Calculated properties

Task: estimate the HSE06-D3(BJ)//r2SCAN+rVV10 result for the reaction SiH3CH3(g) → SiH2CH3* + H* (dissociative adsorption; SiH2CH3 goes to the Ge atom and H to the Si atom) at two bonded surface atoms (bare Si and bare Ge) on otherwise H-covered Si(110) (1.25 nm² cell) (remark: not checked against measurements).
Answer: binding energy before reaction (negative if bound) -0.63 eV and reaction energy ΔE, separated reactants → product -2.23 eV

Task: estimate the r²SCAN result for a Ga atom (bonded to 5 O; 3.98 Å from the defect) at an O vacancy (charge 0; the missing O was bonded to 1 In, 1 Ga and 1 Zn; nearest metals In at 1.8 Å, Zn at 1.9 Å, Ga at 2.3 Å, In at 2.9 Å and In at 3.5 Å) in amorphous InGaZnO4 (a-InGaZnO4) (remark: not checked against measurements; a learned potential made the glass; with the core hole its sign may differ).
Answer: initial-state Ga 1s core-level shift (CLS) from the mean Ga binding energy in the defect-free film 0.15 eV and defect-induced initial-state shift in the Ga 1s binding energy of the same atom 0.04 eV

Q: What does r2SCAN + transition-state theory with r2SCAN vibrations give for V_Pt-V_Al divacancy in Pt2Al3 (space group P-3m1) (remark: this method missed its lab check on diffusion in compounds; a lower path may exist; an unusually large prefactor, for which the harmonic approximation is untested)?
A: The lg D of the migrating defect in the [001] direction (c axis), D in cm² s⁻¹, 300 °C is -21.5.

Task: estimate the optB88-vdW//rev-vdW-DF2 result for SiBr2CH3 on tetragonal WSi2(112) with Si termination (remark: the same calculation in rev-vdW-DF2 missed its lab check; some starts fell apart, so it may be short-lived).
Answer: formation energy relative to CH4(g), SiH4(g), HBr(g) and H2(g) -2.80 eV

Q: What does ωB97M-V//PBE0-D3(BJ) give for the gas-phase reaction SiH3(tBu) → SiH3 + tBu?
A: The bond dissociation energy at 298 K (as an enthalpy) is 334.0 kJ/mol, the reaction Gibbs energy, ΔrG, at T = 298 K and p = 1 bar is 278 kJ/mol, the reaction Gibbs energy, ΔrG, at T = 500 K and p = 1 bar is 240 kJ/mol and the reaction Gibbs energy, ΔrG, at T = 700 K and p = 1 bar is 203 kJ/mol.

Task: estimate the HSE result for oxygen vacancy near the a-HfO2/a-Al2O3 interface (5.2 Å from interface 2 in a-HfO2, coordinated by 4 Hf) (remark: one site in one model; a metastable level; this method missed its lab check).
Answer: unrelaxed trap level (+1 → 0, initial-state geometry) above the valence band top of amorphous HfO2 4.76 eV, E(q = 0, geometry of q = +1) − E(q = 0, relaxed geometry) 1.00 eV, unrelaxed trap level (0 → +1, initial-state geometry) above the valence band top of amorphous HfO2 2.68 eV, E(q = +1, geometry of q = 0) − E(q = +1, relaxed geometry) 1.07 eV and offset ΔQ of the potential energy minima in the configuration coordinate diagram, +1/0 5.7 amu^½ Å

Q: What does r2SCAN-D4/SMD//B3LYP-D4 give for HF-induced splitting of Si(OSiH3)3-OH (SiO2 model cluster) at its Si–O bond with H3O⁺ as co-reactant under aqueous conditions (3 extra explicit H2O, [preassociated etchant] = 1 M, associative alternative to the lowest-energy path found) (remark: this method missed its lab check)?
A: The Gibbs free energy barrier at 25 °C (largest rise from the reactants or any preceding minimum) is 73.0 kJ/mol.

Q: What does r2SCAN + transition-state theory with r2SCAN vibrations give for Pd2Si (space group P-62m) (exactly stoichiometric) (remark: this method missed its lab check on diffusion in compounds; the vibrations may not be converged with the k-points; a lower path may exist; may depend on the cell's size; the crystal distorts easily, so it may depend on the cell; may be far off, as the crystal is nearly unstable)?
A: The log10 D of Si (D in cm²/s, net transport, not tracer) at 100 °C, perpendicular to the c axis is -44.9, the log10 D of Si (D in cm²/s, net transport, not tracer) at 300 °C, perpendicular to the c axis is -30.7, the log10 D of Si (D in cm²/s, net transport, not tracer) at 400 °C, perpendicular to the c axis is -26.6 and the in-plane (basal) D0 for net mass transport of Si, non-tracer is 0.0002 cm²/s.

Q: What does r2SCAN + T-matrix give for Nb on Mg's site in MgO (space group Fm-3m) (charge +3) (remark: not checked against measurements; the defect's scattering is probably a little low; a weak resonance can come from the cell's size)?
A: The phonon frequency at the scattering resonance is 4.8 THz.

Task: estimate the transition-state theory on r2SCAN+rVV10 (no better than guessing on published processes) result for the initial uptake of MoO2Cl2 with no inhibitor on bare Ir(111) vs. a-HfO2 (6.7 OH/nm²) (P_prec = 10 Pa) (remark: this method missed its lab check on sticking probabilities; first steps on ideal surfaces, not a film's selectivity; one patch of a glass that a learned potential made; this approach missed its lab check on selectivity; uptake on Ir(111) may be too high).
Answer: log10 of the ratio of the uptake rate on Ir(111) to that on HfO2 at 250 °C 0.0 and log10 of the ratio of the uptake rate on Ir(111) to that on HfO2 at 400 °C 0.0

Task: estimate the r2SCAN+rVV10 result for the reaction Ru(EtCp)* + H2 → RuH* + EtCpH on a-HfO2 with chemisorbed Ru(EtCp) (OH: 6.7 nm⁻², bound through O, formed from Ru(EtCp)2 + O-H* with EtCpH released) (1.19 nm² supercell) (remark: not checked against measurements; from a constrained structure, not a true saddle; one patch of a glass that a learned potential made).
Answer: ETS relative to the separated reactants 0.94 eV

Task: estimate the transition-state theory on optB88-vdW//r2SCAN+rVV10 result for the reaction Mo(NMe2)4 → Mo(NMe2)3* + NMe2* (Mo(NMe2)4 = tetrakis(dimethylamido)molybdenum) at a full inhibitor layer of bis(dimethylamino)dimethylsilane (bound by SiMe2(NMe2)2 → SiC4H12N* + C2H6N*; 1.3 per nm²), less one molecule per cell, on clean W(110) (1.48 nm² slab cell, gas phase at 10 Pa) (remark: not checked against measurements; the inhibitors move aside, over an unknown barrier; with estimated vibrations).
Answer: log10 of the net turnover frequency in s⁻¹ at 150 °C, neglecting competing reactions 4.1, log10 of the net turnover frequency in s⁻¹ at 250 °C, neglecting competing reactions 4.0 and log10 of the net turnover frequency in s⁻¹ at 350 °C, neglecting competing reactions 3.7